Calculated properties

crystal & case & method & remark & result \\
\hline
vacuum-separated Hf0.5Zr0.5O2 (101) slab containing 12 cation planes and constructed from the non-centrosymmetric orthorhombic structure (space group Pca2_1) & polar c axis, layer-by-layer Hf/Zr ordering, no adsorbates & r2SCAN+rVV10 & not checked against measurements; it may have no barrier to the lower form; only metastable & mean bond length in cation plane 7 from the P+ surface 2.127 Å; mean bond length in cation plane 8 from the P+ surface 2.125 Å; mean bond length in cation plane 9 from the P+ surface 2.122 Å; mean bond length in cation plane 10 from the P+ surface 2.130 Å; mean bond length in cation plane 11 from the P+ surface 2.107 Å; mean bond length in cation plane 12 from the P+ surface 2.060 Å \\
vacuum-separated HfO2 (110) slab containing 8 cation planes and constructed from the non-centrosymmetric orthorhombic structure (space group Pca2_1) & polarization along c, H2O adsorbed on both sides, 5 per side per 36 Å² surface cell & r2SCAN+rVV10 & not checked against measurements; some molecules are loosely bound and turn easily; sensitive to the arrangement of H & bond length averaged over cation layer 7 counting inward from the surface with the higher vacuum level E_vac 2.121 Å; bond length averaged over cation layer 8 counting inward from the surface with the higher vacuum level E_vac 2.125 Å \\
vacuum-separated ZrO2 (011) slab containing 8 cation planes and constructed from the non-centrosymmetric orthorhombic structure (space group Pca2_1) & polar axis ∥ c, 1 (3 O → 2 N)/38 Å² per face & r2SCAN+rVV10 & not checked against measurements; it may have no barrier to the lower form; only metastable & mean bond length in cation plane 7 from the P+ surface 2.159 Å; mean bond length in cation plane 8 from the P+ surface 2.069 Å \\
a free-standing (0001) film of 10 cation layers cut from wurtzite (P63mc) AlN & 2×2 cell, with 3 × (OH⁻ added on the positive face and H⁺ added on the negative face) per 33 Å² cell & r2SCAN+rVV10 & not checked against measurements & mean bond length in cation plane 7 from the P+ surface 1.890 Å; mean bond length in cation plane 8 from the P+ surface 1.890 Å; mean bond length in cation plane 9 from the P+ surface 1.890 Å; mean bond length in cation plane 10 from the P+ surface 1.876 Å \\